Computed values

| Crystal | System | Theory | Result |
|---|---|---|---|
| free pair of neutral tellurium and osmium atoms | lowest-energy spin-unrestricted solution found | scalar-relativistic r2SCAN | ⟨S²⟩ at 0.4 Å 0.00; ⟨S²⟩ at 0.45 Å 0.00; ⟨S²⟩ at 0.5 Å 2.00; ⟨S²⟩ at 0.6 Å 1.00; ⟨S²⟩ at 0.7 Å 2.01; ⟨S²⟩ at 0.8 Å 2.01 |
| an isolated pair of neutral Zn and Zr atoms | lowest electronic state found, spin-unrestricted | scalar-relativistic r2SCAN | ⟨S²⟩ at 1.3 Å 6.03; ⟨S²⟩ at 1.4 Å 6.01; ⟨S²⟩ at 1.5 Å 6.01; ⟨S²⟩ at 1.6 Å 6.01; ⟨S²⟩ at 1.8 Å 6.01; ⟨S²⟩ at 2 Å 6.01 |
| free pair of neutral sodium and arsenic atoms | lowest-energy spin-unrestricted solution found | scalar-relativistic r2SCAN | ⟨S²⟩ at 1.1 Å 0.00; ⟨S²⟩ at 1.2 Å 0.00; ⟨S²⟩ at 1.3 Å 0.00; ⟨S²⟩ at 1.4 Å 0.00; ⟨S²⟩ at 1.5 Å 0.00; ⟨S²⟩ at 1.6 Å 2.01 |
| an isolated pair of neutral B and Rh atoms | lowest electronic state found, spin-unrestricted | scalar-relativistic r2SCAN | ⟨S²⟩ at 0.4 Å 0.00; ⟨S²⟩ at 0.45 Å 0.00; ⟨S²⟩ at 0.5 Å 0.00; ⟨S²⟩ at 0.6 Å 0.00; ⟨S²⟩ at 0.7 Å 0.52; ⟨S²⟩ at 0.8 Å 0.59 |
| free pair of neutral calcium and nickel atoms | lowest-energy spin-unrestricted solution found | scalar-relativistic r2SCAN | ⟨S²⟩ at 1.1 Å 0.00; ⟨S²⟩ at 1.2 Å 0.00; ⟨S²⟩ at 1.3 Å 0.00; ⟨S²⟩ at 1.4 Å 0.00; ⟨S²⟩ at 1.5 Å 0.00; ⟨S²⟩ at 1.6 Å 0.00 |
| free pair of neutral fluorine and sodium atoms | lowest-energy spin-unrestricted solution found | scalar-relativistic r2SCAN | ⟨S²⟩ at 0.1 Å 2.00; ⟨S²⟩ at 0.125 Å 0.34; ⟨S²⟩ at 0.15 Å 0.00; ⟨S²⟩ at 0.2 Å 0.00; ⟨S²⟩ at 0.25 Å 0.87; ⟨S²⟩ at 0.3 Å 6.00 |
| free pair of neutral magnesium and chromium atoms | lowest-energy spin-unrestricted solution found | scalar-relativistic r2SCAN | ⟨S²⟩ at 0.15 Å 2.03; ⟨S²⟩ at 0.2 Å 2.02; ⟨S²⟩ at 0.25 Å 2.01; ⟨S²⟩ at 0.3 Å 2.01; ⟨S²⟩ at 0.35 Å 2.01; ⟨S²⟩ at 0.4 Å 2.02 |
| an isolated pair of neutral Sr and Ag atoms | lowest electronic state found, spin-unrestricted | scalar-relativistic r2SCAN | ⟨S²⟩ at 0.7 Å 3.76; ⟨S²⟩ at 0.8 Å 0.77; ⟨S²⟩ at 0.9 Å 0.77; ⟨S²⟩ at 1 Å 0.76; ⟨S²⟩ at 1.1 Å 0.76; ⟨S²⟩ at 1.2 Å 0.76 |
| free pair of neutral aluminum and bromine atoms | lowest-energy spin-unrestricted solution found | scalar-relativistic r2SCAN | ⟨S²⟩ at 0.5 Å 1.00; ⟨S²⟩ at 0.6 Å 2.00; ⟨S²⟩ at 0.7 Å 0.00; ⟨S²⟩ at 0.8 Å 0.00; ⟨S²⟩ at 0.9 Å 0.00; ⟨S²⟩ at 1 Å 0.00 |
| free pair of neutral aluminum and phosphorus atoms | lowest-energy spin-unrestricted solution found | scalar-relativistic r2SCAN | ⟨S²⟩ at 0.125 Å 1.00; ⟨S²⟩ at 0.15 Å 2.00; ⟨S²⟩ at 0.2 Å 2.01; ⟨S²⟩ at 0.25 Å 2.01; ⟨S²⟩ at 0.3 Å 2.32; ⟨S²⟩ at 0.35 Å 6.01 |
| free pair of neutral niobium and tin atoms | lowest-energy spin-unrestricted solution found | scalar-relativistic r2SCAN | ⟨S²⟩ at 2.4 Å 4.32 |
| neutral Ge atom interacting with a second neutral Ge atom in vacuum | lowest-energy spin-unrestricted solution found | scalar-relativistic r2SCAN | ⟨S²⟩ at 1.2 Å 0.00; ⟨S²⟩ at 1.3 Å 0.00; ⟨S²⟩ at 1.4 Å 0.00; ⟨S²⟩ at 1.5 Å 0.00; ⟨S²⟩ at 1.6 Å 0.00; ⟨S²⟩ at 1.8 Å 2.01 |